Computed values

- bare W(110), reaction HfCpCl3 → Hf(C5H5)Cl2* + Cl* (HfCpCl3 = trichloro(cyclopentadienyl)hafnium) at a full inhibitor layer of (dimethylamino)trimethylsilane (bound by SiMe3(NMe2) → SiC5H14N* + ½ H2; 2.0 per nm²), less one molecule per cell,, 1.48 nm² cell, gas at 10 Pa: transition-state theory on r2SCAN+rVV10 (remark: not checked against measurements; an upper limit; with estimated vibrations) log10 of the reactive sticking coefficient at 250 °C 0.0
- clean Mo(110), reaction MoOCl4 → MoOCl3* + Cl* at a full inhibitor layer of bis(dimethylamino)dimethylsilane (bound by SiMe2(NMe2)2 → SiC6H17N2* + ½ H2; 2.0 per nm²), 1.54 nm² supercell, gas pressure 10 Pa: transition-state theory on rev-vdW-DF2//r2SCAN+rVV10 (remark: not checked against measurements; an upper limit; the inhibitors move aside, over an unknown barrier; with estimated vibrations) log10 of the reactive sticking coefficient at 400 °C 0.0
- bare TiN(100), reaction [C4H9O3P]H* + MoF6 → [C4H9O3P]MoF5* + HF at a full inhibitor layer of butylphosphonic acid (bound by BuPO3H2 → PC4H10O3* + ½ H2; 5.6 per nm²), less one molecule per cell,, 1.78 nm² cell, gas at 10 Pa: transition-state theory on r2SCAN+rVV10 (remark: not checked against measurements; from a constrained structure, not a true saddle; the top may be a constrained point on the way into the layer; with estimated vibrations) log10 of the reactive sticking coefficient at 400 °C 0.0